First-principles data

RPBE predicts that the Mn$_6$BP(20$\bar{1}$) surface [No. 5] (remark: on (20−1), next to B and Mn) has a RPBE dissociative adsorption energy of N$_2$ (adjacent fragments) of -0.47 eV. r²SCAN+rVV10 predicts that AgCd2GaTe4 [I-42m] has a crystal elongation from the Wulff construction of 1, a flatness of the Wulff construction of 1, a largest {hkl} Wulff area fraction of 55 %, an area-weighted mean surface energy from the Wulff construction of 0.40 J/m², a nanoparticle formation energy (size 5 nm) of -0.300 eV atom⁻¹ and a particle sphericity from the Wulff construction of 0.92. optB86b-vdW gives TiGeO$_3$ [No. 148] a cell volume per atom of 14.0 Å³/atom. r²SCAN+rVV10 predicts that CuGa5Te8 [C2] has a shear modulus of 23 GPa and a modulus of elasticity of 58 GPa.